{"formula": "Ba3CaH7", "sg": "Cmcm", "xc": "r²SCAN", "V/N [Å³ per atom]": 20.5}
{"formula": "C12H8N4NiO2", "sg": "P21/c", "xc": "r²SCAN+rVV10", "distance between the nearest carbon and hydrogen atoms [Å]": 1.08, "distance between the nearest carbon and oxygen atoms [Å]": 1.28, "distance between the nearest carbon and nitrogen atoms [Å]": 1.31, "first-neighbor distance r(C–C) [Å]": 1.38, "distance between the nearest nickel and oxygen atoms [Å]": 2.03}
{"formula": "YPd4In3", "sg": "P4/mmm", "xc": "r²SCAN", "interband ε_2 at 0.5 eV": 41, "interband ε_2 at 0.75 eV": 18, "interband ε_2 at 1 eV": 11, "interband ε_2 at 1.25 eV": 14, "interband ε_2 at 1.5 eV": 14, "interband ε_2 at 2 eV": 9.1}
{"formula": "Y3Pd5Al", "sg": "Imma", "xc": "r²SCAN", "avg. Bader vol. (Y) [Å^3]": 15.2, "avg. Bader vol. (Pd) [Å^3]": 24.1, "avg. Bader vol. (Al) [Å^3]": 7.6}